transition-state theory on ωB97M-V//r2SCAN+rVV10 predicts that the reaction O-H* + HfCpCl3 → O-Hf(C5H5)Cl2* + HCl (HfCpCl3 = trichloro(cyclopentadienyl)hafnium) at a full inhibitor layer of aniline (bound by aniline + OH* → C6H6N* + H2O; 4.2 per nm²), less one molecule per cell, on a-HfO$_{2}$ with a surface OH coverage of 6.7 per nm² (1.19 nm² slab cell, gas phase at 10 Pa) (remark: not checked against measurements; from a constrained structure, not a true saddle; one patch of a glass that a learned potential made; other bonds change too; the true top may be higher; with estimated vibrations) has a log10 of the net rate per site in s⁻¹, ignoring competing reactions (150 °C) of -4.5, a log10 of the net rate per site in s⁻¹, ignoring competing reactions (250 °C) of -4.2 and a log10 of the net rate per site in s⁻¹, ignoring competing reactions (350 °C) of -4.0.
transition-state theory on HSE06-D3(BJ)//r2SCAN+rVV10 gives the reaction [C2H3O2]* + CoCp(CO)2 → [C2H3O2]Co(C5H5)(CO)* + CO (CoCp(CO)2 = dicarbonyl(cyclopentadienyl)cobalt) at a full inhibitor layer of acetic acid (bound by AcOH + OH* → C2H3O2* + H2O; 0.7 per nm²) on methylated amorphous SiO2 (a model of SiOCH), with 2.8 Si-CH3 and 1.4 OH per nm² (1.45 nm² cell, gas at 10 Pa) (remark: not checked against measurements; its electronic state is in doubt; one patch of a glass that a learned potential made; the slab may have a lower form; with estimated vibrations) a log10 of the net rate per site in s⁻¹, ignoring competing reactions (150 °C) of -15.0, a log10 of the net rate per site in s⁻¹, ignoring competing reactions (250 °C) of -12.3 and a log10 of the net rate per site in s⁻¹, ignoring competing reactions (350 °C) of -10.5.
transition-state theory on optB88-vdW//r2SCAN+rVV10 gives the reaction HfCl4 → HfCl3* + Cl* at a full inhibitor layer of (dimethylamino)trimethylsilane (bound by SiMe3(NMe2) + H* → SiC3H9* + C2H7N; 2.8 per nm²), less one molecule per cell, on hydroxylated wurtzite ZnO(0001), with 5.6 bridging OH per nm² (1.44 nm² cell, gas at 10 Pa) (remark: not checked against measurements; the polar slab has an unscreened field; the product can fall back, so it assumes a further step that takes 1 s; with estimated vibrations) a log10 of the net rate per site in s⁻¹, ignoring competing reactions (150 °C) of -4.5, a log10 of the net rate per site in s⁻¹, ignoring competing reactions (250 °C) of -3.5 and a log10 of the net rate per site in s⁻¹, ignoring competing reactions (350 °C) of -2.8.
transition-state theory on rev-vdW-DF2//r2SCAN+rVV10 predicts that the reaction [C4H9O3P]* + HfCl4 → Cl* + [C4H9O3P]HfCl3* at a full inhibitor layer of butylphosphonic acid (bound by BuPO3H2 → PC4H10O3* + H*; 2.8 per nm²), less one molecule per cell, on OH-terminated wz-CoO(0001), 5.7 bridge-bonded OH per nm², a model for cobalt's native oxide (1.40 nm² slab cell, gas phase at 10 Pa) (remark: not checked against measurements; from a constrained structure, not a true saddle; the product can fall back, so it assumes a further step that takes 1 s; this method nearly closes the oxide's gap; with estimated vibrations) has a log10 of the net rate per site in s⁻¹, ignoring competing reactions (150 °C) of -8.8, a log10 of the net rate per site in s⁻¹, ignoring competing reactions (250 °C) of -6.9 and a log10 of the net rate per site in s⁻¹, ignoring competing reactions (350 °C) of -5.6.
transition-state theory on rev-vdW-DF2//r2SCAN+rVV10 predicts that the reaction C5H14NSi* → CH2* + C4H12NSi* at a full inhibitor layer of (dimethylamino)trimethylsilane (bound by SiMe3(NMe2) → SiC5H14N* + ½ H2; 2.0 per nm²) on bare copper(100) (surface cell area 1.01 nm²) (remark: r2SCAN+rVV10 missed its lab check on layers' densities and losses; an unconfirmed saddle; faster ways of decomposing weren't searched; the product can fall back, so it assumes a further step that takes 1 s; the products may lie far above their lowest places; with estimated vibrations) has a log10 of the net rate per site in s⁻¹, ignoring competing reactions (150 °C) of -12.0, a log10 of the net rate per site in s⁻¹, ignoring competing reactions (250 °C) of -9.7, a log10 of the net rate per site in s⁻¹, ignoring competing reactions (350 °C) of -8.1 and a log10 of the net rate per site in s⁻¹, ignoring competing reactions (450 °C) of -7.0.
transition-state theory on HSE06-D3(BJ)//r2SCAN+rVV10 predicts that the reaction Co(CO)2(C5H4)* + H2 → Co(CO)(C5H4)(H2)* + CO (with the co-reactant's H-H bond parted) on Cu2O(100) with 5.6 bridging OH per nm² (a model of copper's native oxide), carrying the product of CoCp(CO)2 → C7H4CoO2* + H* (by C-H scission) (1.43 nm² cell, gas at 10 Pa) (remark: not checked against measurements; a higher saddle may lie on the way; a spin crossing wasn't calculated; an approximate top, which may be no true saddle; its electronic state is in doubt; the precursor's own reaction is doubtful; with estimated vibrations) has a log10 of the net rate per site in s⁻¹, ignoring competing reactions (150 °C) of -14.9, a log10 of the net rate per site in s⁻¹, ignoring competing reactions (250 °C) of -11.3, a log10 of the net rate per site in s⁻¹, ignoring competing reactions (350 °C) of -8.9 and a log10 of the net rate per site in s⁻¹, ignoring competing reactions (450 °C) of -7.1.
transition-state theory on rev-vdW-DF2//r2SCAN+rVV10 gives the reaction [C6H5O]* + MoCl5 → Cl* + [C6H5O]MoCl4 at a full inhibitor layer of phenol (bound by phenol → C6H5O* + ½ H2; 5.6 per nm²) on bare TiN(100) (1.78 nm² cell, gas at 10 Pa) (remark: not checked against measurements; from a constrained structure, not a true saddle; its electronic state is in doubt; the adsorbed precursor is ionized, so this holds only at about one per cell; the final products' energy is unknown; with estimated vibrations) a log10 of the net rate per site in s⁻¹, ignoring competing reactions (250 °C) of -54.2, a log10 of the net rate per site in s⁻¹, ignoring competing reactions (400 °C) of -42.6 and a log10 of the net rate per site in s⁻¹, ignoring competing reactions (550 °C) of -35.3.
transition-state theory on rev-vdW-DF2//r2SCAN+rVV10 predicts that the reaction C4H7O* → C3H7* + CO* at a full inhibitor layer of butanoic acid (bound by nPrCOOH → C4H7O* + O* + ½ H2; 3.9 per nm²) on bare molybdenum(110) (surface cell area 1.54 nm²) (remark: r2SCAN+rVV10 missed its lab check on layers' densities and losses; faster ways of decomposing weren't searched; the product can fall back, so it assumes a further step that takes 1 s; the products may lie far above their lowest places; with estimated vibrations) has a log10 of the net rate per site in s⁻¹, ignoring competing reactions (150 °C) of -15.3, a log10 of the net rate per site in s⁻¹, ignoring competing reactions (250 °C) of -12.4 and a log10 of the net rate per site in s⁻¹, ignoring competing reactions (350 °C) of -10.5.